DFT results

With r2SCAN, we obtain for Mo3PdSe8 (R-3) a density of states within about 0.4 eV of the Fermi level of 0.299 states/eV per atom, a spin polarisation near the Fermi level of -45.91 %, a largest spin moment on one atom of 1.630 μB and an energy of mixing from PdSe2 and MoSe2 in the Pa-3 structure of -5.829 meV/atom.
With HSE06, we obtain for Hg substituting for In (next to 1 P and 3 Sb) in In3Ga3PSb5 (Cm) (1 in 9) a substitution energy of 0.99 eV.
With HSE06, we obtain for a neutral P-on-Sc antisite defect (15-fold site) in Sc2Ni12P7 (P-6) (simulation box of 42 atoms) a density of states within about 0.4 eV of the Fermi level of 0.343 states/eV per atom.
With r2SCAN, we obtain for a S dopant on a P site in CaRhP (P2_13) (1 out of 8) a substitution energy of -0.14 eV.
Calculations on a neutral Sb-on-In antisite defect in InAl3As2Sb2 (R3m) (simulation box of 32 atoms) with LDA yield a net spin moment of the cell of 0.000 μB and a largest spin moment on one atom of 0.000 μB.
Calculations on Mg2TiIn3S8 (R-3m) with HSE06 (remark: doubtful) yield a calculated widest gap near the Fermi level of 1.873 eV.
With r2SCAN, we obtain for a Ti dopant on a vanadium site in VTaO4 (I-4m2) (1 out of 5) a lattice constant a of 3.897 Å, a lattice constant c of 9.635 Å, a mean distance from the doped site to its 6 nearest neighbours of 1.980 Å and a change in volume per atom of 0.502 %.
Calculations on the (010) surface of CaPb4S5 (Immm) (8.8 Å film) with HSE06 yield a calculated band gap of 1.73 eV.
Calculations on a (100)-oriented surface of NaFeP (P4/nmm) (film thickness 11.3 Å) with PET-OMat-S (machine-learned potential) yield a surface energy of 1.06 J/m2.
With HSE06, we obtain for a Mn dopant on a Mo site (site 1 of 2) in Ta4NbMo2C7 (Cm) (1 out of 6) a density of states within about 0.4 eV of the Fermi level of 0.281 states/eV per atom, a spin polarisation near the Fermi level of 0.65 %, a net spin moment of the cell of 4.416 μB and a largest spin moment on one atom of 3.841 μB.
With WC, we obtain for K2SBr3Cl3 (Fmm2) a mean electron mass of 0.38 m_e.
With PBEsol+SOC, we obtain for the (11-20) surface of SrCaPtAl (R3m) (12.9 Å film) a work function of 3.10 eV.